formula, symmetry, theory, result
hexagonal Zr6FeSe2, P-62m, r²SCAN, resistivity–mean free path product along the worst axis 61.8 ×10⁻¹⁶ Ω m²; current spin polarization 29 %
BaPt2Ga2, Fddd, r²SCAN, resistivity–mean free path product along the worst axis 63.4 ×10⁻¹⁶ Ω m²
monoclinic Ni3SnSe2S2, C2, r²SCAN, resistivity–mean free path product along the worst axis 114 ×10⁻¹⁶ Ω m²
rhombohedral Au7Bi2, R-3m, r²SCAN, resistivity–mean free path product along the worst axis 46.5 ×10⁻¹⁶ Ω m²
Au2SbAs, R-3m, r²SCAN, resistivity–mean free path product along the worst axis 10.8 ×10⁻¹⁶ Ω m²
orthorhombic Sc4GaGeN, Cmcm, r²SCAN, resistivity–mean free path product along the worst axis 156 ×10⁻¹⁶ Ω m²
tetragonal SmMn4Al8, I4/mmm, r²SCAN, resistivity–mean free path product along the worst axis 33.1 ×10⁻¹⁶ Ω m²
orthorhombic Y2PdSn6, Cmmm, r²SCAN, resistivity–mean free path product along the worst axis 40.5 ×10⁻¹⁶ Ω m²
orthorhombic La4NiSn3, Pmm2, r²SCAN, resistivity–mean free path product along the worst axis 65.4 ×10⁻¹⁶ Ω m²; current spin polarization 12 %
hexagonal U2ReSi3, P6_3/mmc, r²SCAN, resistivity–mean free path product along the worst axis 29.1 ×10⁻¹⁶ Ω m²; current spin polarization 34 %
tetragonal Co2RuIr, I-4m2, r²SCAN, resistivity–mean free path product along the worst axis 7.63 ×10⁻¹⁶ Ω m²; current spin polarization -15 %
rhombohedral SmCo12B6, R-3m, r²SCAN, resistivity–mean free path product along the worst axis 17.6 ×10⁻¹⁶ Ω m²; current spin polarization 54 %
orthorhombic La2PtIn, Cmcm, r²SCAN, resistivity–mean free path product along the worst axis 25.5 ×10⁻¹⁶ Ω m²
Ag4Au3In, C2/m, r²SCAN, resistivity–mean free path product along the worst axis 12.6 ×10⁻¹⁶ Ω m²
tetragonal Rh2PdInB, P4/mmm, r²SCAN, resistivity–mean free path product along the worst axis 60.8 ×10⁻¹⁶ Ω m²
monoclinic SrPt2As2, P2_1/c, r²SCAN, resistivity–mean free path product along the worst axis 40.4 ×10⁻¹⁶ Ω m²